Calculations on Pd3Nb2S8 [P-3m1] with r2SCAN+D3(BJ) yield a lattice constant a of 7.205 Å, a lattice constant c of 6.898 Å, a density of 4.078 g/cm³ and a mean distance to the nearest neighbour of 2.290 Å.

Calculations on TaRuCoGa [F-43m] with SOGGA yield a density of states within about 0.4 eV of the Fermi level of 0.593 states/eV per atom, a spin polarisation near the Fermi level of 39.79 % and a largest spin moment on one atom of 0.800 μB.